Computed values

K2Cd2OSe2 in C2/m, No. 12 was studied in PBEsol (remark: doubtful), where its mean electronic relative permittivity equals 5.291 and its long-wavelength refractive index (mean over directions) equals 2.300.